crystal  space group  case  functional  result
VSnS4  Imma  (110) surface, 4.9 Å film  r²SCAN  surface energy per unit area 0.26 J m⁻²
Hf4O  Fdd2  (110) surface, 14.9 Å film  HSE  E_vac − EF 3.43 eV